Simulation summary

Calculations on the germanium-iron pair (GeGa–FeGa) in monoclinic gallium oxide (charge 0, spin 2, on the Ga site with 4 O at a mean 1.84 Å and the Ga site with 6 O at a mean 2.00 Å, about C1 symmetry, nucleus: Ga with 4 O at 1.81 to 1.86 Å, 3.36 Å from the atom with the most spin) with r²SCAN on HSE06 geometries (remark: the isotropic part lacks core polarization; in a test radical the isotropic part was over 25% off the all-electron value) yield an A_iso(⁶⁹Ga) of 12.1 MHz and a b(⁶⁹Ga) (axial hf term, A∥ = a + 2b) of 0.66 MHz.
Calculations on Li on Ga's site next to Sc on Ga's site in wurtzite GaN [P63mc] (charge 0, spin 1, about Cs symmetry, nucleus: Ga with 4 N at 1.93 to 1.95 Å, 1.95 Å from the atom with the most spin, mean of 2 alike) with PBEsol on HSE06 geometries (remark: the isotropic part lacks core polarization) yield an A_iso(⁶⁹Ga) of -36.9 MHz and a b(⁶⁹Ga) (axial hf term, A∥ = a + 2b) of 1.10 MHz.
Calculations on the vacancy-zinc pair (VAs–ZnGa) in zinc-blende gallium arsenide (charge -1, spin 1/2, about Cs symmetry, nucleus: Ga with 3 As at 2.49 Å, with the most spin) with DD-PBE0 on HSE06 geometries (remark: this charge is never the stable one; the isotropic part lacks core polarization) yield an A_iso(⁶⁹Ga) of 2005 MHz and a b(⁶⁹Ga) (axial hf term, A∥ = a + 2b) of 61.3 MHz.